Computed values

According to PET-OMAD-S (machine-learned potential), AlScIn2N4 [I4/mmm] (at 8 GPa) has a frequency of the lowest Γ-point optical mode (negative values denote imaginary frequencies) of -142.4 cm-1.
According to GGA-PBEsol, Ga$_{2}$PSb [P3m1] (uniaxial [1$\bar{1}$00] strain of -1%) has a calculated E$_{g}$ of 0.0 eV.
According to GGA-PBEsol, zinc yttrium selenide (ZnY$_{4}$Se$_{7}$) [Cm] has an electron band mass of 0.56 m₀.
According to PET-OMat-S (machine-learned potential), Ga$_{7}$P$_{4}$N$_{3}$ [R3m] (remark: without LO-TO splitting) has a highest-frequency Γ mode without LO–TO splitting of 579 cm-1.